PBEsol at r²SCAN's lattice predicts that the Ti–H complex (Ti_{Mg}–H_{i}) in periclase (MgO) (charge -1, C3v symmetry) has a H-Ti bond distance at the defect site of 1.663 Å.